First-principles data

Compound & System & Method & Remark & log10 S at 400 °C (S being the uptake rate on bare Si divided by that on SiOCH) & log10 S at 500 °C (S being the uptake rate on bare Si divided by that on SiOCH) \\
\hline
bare Si(100), with buckled dimers (p(2×2)) versus methylated amorphous SiO2 (a model of SiOCH), with 2.8 Si-CH3 and 1.4 OH per nm² & initial uptake of Ge2H6 with no inhibitor, precursor supplied at 10 Pa & transition-state theory on rev-vdW-DF2//r2SCAN+rVV10 (no better than guessing on published processes) & this method missed its lab check on sticking probabilities; first steps on ideal surfaces, not a film's selectivity; one patch of a glass that a learned potential made; the slab may have a lower form; this approach missed its lab check on selectivity & 14.7 & 12.2 \\